DFT results

* AgPF6 (Fm-3m, No. 225): r2SCAN meta-GGA (remark: has imaginary modes) lowest phonon frequency ω_min (imaginary shown as negative) -51 cm^-1, high-frequency edge of the phonon DOS 894 cm^-1, frequency of the uppermost LO branch as q → 0 894 cm^-1